Computed values

DFT (PBEsol) gives tetragonal Au<sub>2</sub>Al (space group I4/mmm) (lattice fixed to that of ScAu<sub>2</sub>) a near-Fermi-level density of states (DOS, window half-width ≈ 0.2 eV) of 0.283 states/eV per atom and an average v<sub>F</sub> of 10.80 10⁵ m/s.
MACE-MPA-0+D3(BJ) (machine-learned potential) gives tetragonal Hf<sub>2</sub>LaKO<sub>6</sub> (space group I-42m) (uniaxial strain ε = -1.5% along [001]) an energy difference ΔE with respect to the unstrained lattice of 2.670 meV per atom and a uniaxial stress (tension positive) of -4.296 GPa.
PET-OMat-S (machine-learned potential) predicts that cubic Au<sub>7</sub>Cr (space group Fm-3m) has a bulk modulus B of 85 GPa.
SCAN gives a two-dimensional crystal of ReMoSe<sub>4</sub> a near-Fermi-level density of states (DOS, window half-width ≈ 0.2 eV) of 0.441 states/eV per atom.